Calculated properties

Zr7C2N5 (space group C2/m), neutral N-on-C antisite, 42-atom cell, from the pure elements by PBEsol -> formation energy E_f -2.1 eV
Au4Ag5 (1 1 0) surface (space group I4/mmm), slab thickness = 6.1 Å by PBEsol -> surface energy σ 1.1 J m⁻²
CoPdPt7 (space group Fmm2) by PBEsol -> atomic volume 15 Å3/atom
ordered Nb2Mn3Si0.5Ge0.5 (space group P-3m1) by HSE06 -> calculated energy gap 0.0 eV
ordered Mg0.5Zn0.5VO3 (space group Amm2) by PBEsol -> longitudinal wave speed cL in a polycrystal 6.951 km s⁻¹, aggregate shear-wave velocity VS 3.037 km s⁻¹, elastic Debye temperature θD 424.9 K
Zr2Rh3Si (space group R-3m), In substituting for Si, 1 in 4 by r²SCAN -> DOS near EF (about ±0.4 eV) 0.619 states/eV per atom
SiGe (space group Cm), (010) surface, 5.9 Å film, hydrogen-capped by PBEsol -> valence band maximum below the vacuum level 4.7 eV
Sc2Au4ZnGa (space group R-3m) by PBEsol -> atomic volume 17 Å3/atom
GaSF (space group R3m), two-dimensional crystal, number of layers: 4 by r2SCAN+D3(BJ) -> calculated energy gap 0.0 eV
LaPtGe3 (space group I4mm), hafnium atom occupying a lanthanum lattice site, 1-in-5 replacement by PET-OMat-S (machine-learned potential) -> substitutional energy 3.1 eV
MoCu (1 1 0) surface (space group P4/mmm), slab thickness = 5.4 Å by HSE06 -> electron work function 4.0 eV
YZrZn (space group Cmcm) by AM05 -> DOS near EF (about ±0.4 eV) 0.867 states/eV per atom
B5PAs3Sb (11-20) surface (space group R3m), slab thickness = 6.8 Å by LDA -> valence band maximum below the vacuum level 5.4 eV
Cr2Ti2NbN5 (space group I4mm) by r²SCAN (remark: not the ground state) -> lattice constant a 3.013 Å, cell parameter along the c axis 21.17 Å
molybdenum monoboride (space group C2/c) by PBEsol -> DOS near EF (about ±0.4 eV) 0.429 states/eV per atom
Ba3CaRu2O9 (space group P63/mmc), neutral native calcium interstitial, 30-atom simulation cell by revM06 (remark: not the ground state; doubtful: a missing or small moment may come from starting with too little spin, or none) -> calculated widest band gap in the vicinity of the Fermi level 3.856 eV, calculated energy gap between occupied and unoccupied states 3.856 eV, total spin moment per cell 6 μB, maximum atom-resolved spin moment 1.965 μB
MgY2Pd3Al4 (space group P-4m2), neutral yttrium on the magnesium site, 40-atom simulation cell by HSE06 -> DOS near EF (about ±0.4 eV) 0.477 states/eV per atom
MgV2HfO6 (space group R3), zirconium atom occupying a hafnium lattice site, 1-in-4 replacement by HSE06 (remark: doubtful) -> calculated widest band gap in the vicinity of the Fermi level 2.298 eV
K2IrCl2Br4 (0 0 1) surface (space group C2/m), slab thickness = 11.7 Å by SevenNet-0 (machine-learned potential) -> surface energy σ 0.1 J m⁻²
Ti6HfCN6 (space group R3m) by vdW-DF -> DOS near EF (about ±0.4 eV) 0.400 states/eV per atom
RbAlPH (11-20) surface (space group P63mc), slab thickness = 5.9 Å by HSE03 (remark: doubtful: it includes the strain energy of another functional's geometry) -> surface energy σ 0.5 J m⁻²
SrCa2YPt (space group P2/m), tungsten atom occupying a strontium lattice site, 1-in-6 replacement by TM -> DOS near EF (about ±0.4 eV) 0.926 states/eV per atom
Ca4Mg3H14 (space group P31m), neutral Mg-on-Ca antisite (site 2 of 2), 63-atom cell, from the pure elements by PBEsol -> formation energy E_f 1.6 eV
MgLuScB6 (space group P-6m2) by PET-MAD-S 1.6 (machine-learned potential) -> GH 138.0 GPa, E_VRH 314.8 GPa, maximum zone-centre phonon frequency ω_max of the modelled cell 681.1 cm-1, mixing energy relative to MgSc2B6 and MgLu2B6 in the P6/mmm structure 3.641 meV/atom, Poisson's ratio νH in the Hill approximation 0.140, longitudinal wave speed cL in a polycrystal 7.700 km s⁻¹